Calculated properties

[LDA] BiYO2Te(100) slab (I4mm), film 5.8 angstroms in thickness: mean distance to the nearest neighbour = 2.373 Å, distance between the film's outermost nuclei = 5.076 Å, shortest distance between two atoms = 2.078 Å
[PBE] VFeB2(010) slab (Amm2), film 6.0 angstroms in thickness: mean distance to the nearest neighbour = 1.932 Å, distance between the film's outermost nuclei = 4.409 Å, shortest distance between two atoms = 1.698 Å
[PBEsol] TiO2(B) (C2/m), (110) surface, 7.1 Å film: mean distance to the nearest neighbour = 1.819 Å, distance between the film's outermost nuclei = 6.289 Å, shortest distance between two atoms = 1.754 Å
[PBE+D3(BJ)] TiS3 (P2_1/m), nanosheet, 1 ML: mean distance to the nearest neighbour = 2.247 Å, height between the outermost atoms = 5.671 Å, lattice constant a = 3.376 Å, lattice constant b = 4.918 Å